According to r2SCAN+rVV10, polar orthorhombic Hf0.5Zr0.5O2 (space group 29) with cation-site Gd at 6.25% and compensating O vacancies on 1.56% of the O sublattice ((111) film, +1% epitaxial strain, one Hf15Zr15Gd2O63 SQS supercell) has an effective number of nearest neighbors of Gd of 6.4, an average length of bonds to Gd of 2.303 Å, an effective number of nearest neighbors of Hf of 6.7, an average length of bonds to Hf of 2.137 Å, an effective number of nearest neighbors of Zr of 6.5 and an average length of bonds to Zr of 2.147 Å.
At the r²SCAN level, O at the coincidence interface of Ru(0001) with Ti(0001) (one solute atom per 1.01 nm², matched at 16:13 surface cells, rotated by 13.9°, Ti strained by 2.2% and 2.2%) (remark: this method missed its lab check; an idealized interface, with no sites tried inside the Ti; a lower structure may exist; the conductor would break within itself first) shows a Δ(2γ_int) per solute atom in the Rice-Wang model, solute on the Ti fracture surface (negative = embrittling) of -1.30 eV and a ΔW_sep per unit area, solute staying with the Ti slab on separation of -0.21 J/m2.
According to r²SCAN, an In atom (bonded to 5 O; 2.68 Å from the defect) at an O vacancy holding two H (charge +2; as one H on metal and a hydroxyl; the missing O was bonded to 4 In; nearest metals In at 2.1 Å, In at 2.3 Å, In at 2.6 Å, In at 2.6 Å and In at 3.3 Å) in amorphous In-Ga-Zn-O (In:Ga:Zn = 4:2:3) (remark: not checked against measurements; a learned potential made the glass; without the cell's charged background, about 0.2 eV higher per unit of positive charge; with the core hole its sign may differ) has an initial-state In 1s core-level shift (CLS) from the mean In binding energy in the defect-free film of -0.11 eV and an In 1s binding energy shift in the initial-state approximation, relative to the same atom without the defect of 0.30 eV.
According to r2SCAN-D4//ωB97X-D3(BJ), the InCl2⁻ + I dissociation channel of electron attachment to an isolated InCl2I molecule (remark: not checked against measurements) has an Eth (thermochemical, 0 K) of -0.64 eV.
According to LAK ΔSCF on r2SCAN geometries, the metal atom (of those within 4 Å) whose 1s level changes most at interstitial H (charge +1) in a-InGaZnO4 at a low density of 5.53 g/cm³ (remark: not checked against measurements; a learned potential made the glass; without the cell's charged background, about 0.2 eV higher per unit of positive charge; some sites include a lasting rearrangement of the glass) has a ΔEB(In 3d) relative to the In average in the defect-free film (mean of the 7 sites coordinated to 5 O) of 0.38 eV and a ΔEB(In 3d) relative to the In average in the defect-free film (mean of the 4 sites coordinated to 6 O) of -0.02 eV.
At the r2SCAN ΔSCF on r2SCAN+rVV10 geometries level, a surface Pt atom (bonded to 9 Pt, and to Ru of the adsorbate; 0.2 Å above the adsorbate-free surface's top heavy atom) beside the adsorbed product of the step RuCp2 → C10H9Ru* + H* (RuCp2 dissociates at a C-H bond of a ring) on bare Pt(111) (coverage 0.94 per nm²) (remark: its lab check passed, but had no case like this; the program warned about the relaxation's electronic state; the product may have lower forms) shows a BE(Pt 4f7/2) relative to the Fermi edge with single-line experimental calibration of 70.86 eV, a Pt 4f7/2 BE shift from the substrate signal of -0.20 eV, a Pt 4f7/2 initial-state shift vs. the substrate line of -0.33 eV and a final-state component of the Pt 4f7/2 CLS (referenced to the substrate line) of 0.13 eV.
According to CCSD(T)//ωB97X-D3(BJ), the electron-impact fragmentation of Mo(O)H2 gas into a rearranged MoH2⁺ cation and the atomic anion O⁻ (remark: not checked against measurements; some of this molecule's thresholds have a large triples correction) has an Eth (thermochemical, 0 K) of 12.19 eV.
According to PBEsol on HSE06 geometries, the model's 2 O atoms bonded to two Al in the amorphous Al2O3 in a stack of (0001) GaN capped with Al2O3 (remark: atoms' shifts narrowly missed their lab check; one small model of the interface; the glass has partly ordered) has a mean O 1s chemical shift (initial state) from the average binding energy in the bulk-like region of the amorphous Al2O3 of -0.81 eV, a lowest initial-state O 1s BE shift with respect to the average line position inside the a-Al2O3 of -1.04 eV and a highest O 1s core-level BE shift excluding final-state effects, referenced to the mean line inside the amorphous Al2O3 of -0.58 eV.
At the ωB97M-V//ωB97X-D3(BJ) level, an intermediate in the gas-phase exchange of ligands between TiF4 and BH3 to give TiHF3 and BH2F (singlet spin state, old bonds retained alongside the new) (remark: not checked against measurements) shows a H − H(separated reactants) at 298 K of -36.3 kJ mol⁻¹.
At the rev-vdW-DF2 level, the reaction SiH3N(CH3)2* → N(CH3)2* + SiH3* on Mo(110) (remark: not checked against measurements) shows a ΔE_rxn (species adsorbed separately) of -0.19 eV.
According to r2SCAN+rVV10//rev-vdW-DF2, the loss of one F atom from adsorbed IrF6 to the Al/Ir-terminated IrAl(110) surface, leaving IrF5* and F* (remark: this method puts whole depositions too far uphill; the surface itself rearranges) has a ΔE_rxn (species adsorbed separately) of -1.87 eV.
According to LDA, Sr3Ti2O7 (Ruddlesden-Popper) ((001) thin film, +1% in-plane biaxial strain, I4/mmm, ideal Ruddlesden-Popper setting with a ≤ b) (remark: the same calculation in r2SCAN+rVV10 missed its lab check; functionals disagree on whether it's polar; its symmetry isn't settled; r2SCAN+rVV10 missed a lab check of how strain shifts anatase's soft mode) has an a-axis soft-mode frequency of 61 cm-1, an ω_soft (E ∥ b) of 61 cm-1, a polar soft-mode frequency ωSM along c of 201 cm-1, a fraction of the a-axis ionic permittivity due to the soft mode of 0.49, a b-axis soft-mode contribution normalized to the b-axis ionic dielectric constant of 0.49 and a proportion of the ionic dielectric response along c arising from the soft phonon of 0.29.